Q: What does optB88-vdW//r2SCAN+rVV10 give for the reaction HfCp(NMe2)3 → C11H22HfN3* + H* (by C-H scission; HfCp(NMe2)3 = (cyclopentadienyl)tris(dimethylamido)hafnium) at a full inhibitor layer of ethanethiol (bound by EtSH → C2H5S* + ½ H2; 6.3 per nm²), less one molecule per cell, on bare Ru(0001) surface (A = 1.57 nm² per cell) (remark: not checked against measurements; other bonds change too; the inhibitors move aside, over an unknown barrier)?
A: The reaction energy with the products still adsorbed, referenced to the separated reactants is 0.51 eV.